Q: What does LAK + Landauer transport give for the symmetric tilt grain boundary (113)[1-10] of C11b-type WSi2 (remark: the same calculation in r2SCAN missed its lab check on pure metals' clean boundaries; sensitive to the cell, as the crystal has few channels)?
A: The resistance-area product is 24.6 fΩ m², the mean electron reflectivity is 78.1 % and the areal Landauer conductance is 0.03179 ×10¹⁵ S/m².

Q: What does PBEsol + Landauer transport give for the (10-12) twin boundary in WC-type WC (remark: the same calculation in r2SCAN missed its lab check on pure metals' clean boundaries)?
A: The resistance-area product is 3.89 fΩ m², the mean electron reflectivity is 52.6 % and the areal Landauer conductance is 0.1355 ×10¹⁵ S/m².

Task: estimate the PBEsol + Landauer transport result for the bcc W(110)/melt-quenched Ta2N/bcc W(110) junction with a Ta2N thickness of about 10 Å (most stable of 3 small samples, stacking sequence given bottom to top, close-packed rows aligned) (remark: the same calculation in r2SCAN missed its lab check on sharp joins of pure metals; a learned potential made the glass; the film is partly ordered).
Answer: resistance-area product 3.65 fΩ m², mean electron reflectivity 76.4 % and areal Landauer conductance 0.2096 ×10¹⁵ S/m²

Q: What does LAK + Landauer transport give for the Al-rich antiphase boundary on (1 0 0) with displacement vector 1/2[1 -1 1] in CsCl-type RhAl (remark: the same calculation in r2SCAN missed its lab check on pure metals' clean boundaries)?
A: The resistance-area product is 1.23 fΩ m², the mean electron reflectivity is 35.9 % and the areal Landauer conductance is 0.2905 ×10¹⁵ S/m².